Simulation summary

compound; system; functional; remark; height-matched single-line IR intensity gained per simulation cell [km/mol]
bare Si(100), with buckled dimers (p(2×2)); gain peak (mostly the symmetric N-C stretch of CH3 bonded to N) in the infrared difference spectrum (after less before, reacting groups only, field normal to the surface, 20 cm-1 line width) of the step SiMe3(NMe2) → SiMe3* + NMe2*, 1.2 nm² cell; r²SCAN+rVV10; "not checked against measurements; this method's intensities are noisy on Si and Ge, and weak ones by twofold or more; the product may have lower forms"; 22
amorphous SiO2 with 4.1 OH per nm²; gain peak (mostly the O-H stretch of hydrogen-bonded OH bonded to Si) in the infrared difference spectrum (after less before, reacting groups only, field normal to the surface, 20 cm-1 line width) of the step O-H* + O-SiCl3* → (O)2SiCl2* + HCl (earlier: SiCl4 binds at O-H and loses Cl as HCl), 1.5 nm² cell; r²SCAN+rVV10; "not checked against measurements; one small patch, and a learned potential made the glass; the product may have lower forms"; 4.5
β-Si3N4(0001) with 6.0 NH2 and 6.0 NH per nm²; gain peak (mostly the scissor of NH2 bonded to Si) in the infrared difference spectrum (after less before, reacting groups only, field normal to the surface, 20 cm-1 line width) of the step N-HfCl3* + NH3 → N-HfCl2(NH2)* + HCl (earlier: HfCl4 binds at N-H and loses Cl as HCl), 1.5 nm² cell; r²SCAN+rVV10; "not checked against measurements; the product may have lower forms"; 23
bare α-Al2O3(0001); gain peak (mostly the symmetric C-H stretch of CH3 bonded to Si) in the infrared difference spectrum (after less before, reacting groups only, field normal to the surface, 20 cm-1 line width) of the step SiMe3(NMe2) → SiMe3* + NMe2*, 1.4 nm² cell; r²SCAN+rVV10; "not checked against measurements; the product may have lower forms"; 13
bare monoclinic HfO2(-111); "gain peak (mostly the rock of CH3 bonded to N; the 2nd highest in wavenumber of 3 such) in the infrared difference spectrum (after less before, reacting groups only, field normal to the surface, 20 cm-1 line width) of the step SiMe3(NMe2) → SiMe3* + NMe2*, 1.3 nm² cell"; r²SCAN+rVV10; "not checked against measurements; the product may have lower forms"; 3.3